Simulation summary

According to r2SCAN, MgNb (P1̄) has a net magnetic moment of 0.00 μB/atom. At the r2SCAN+rVV10 level, Bi₂PtO₆ (P6₃/mcm) shows a density of 7.83 g/cm³, an energy above competing phases of 318 meV/atom, a cohesive energy of 3.89 eV/atom and a states at Fermi level of 0.43 per eV per atom.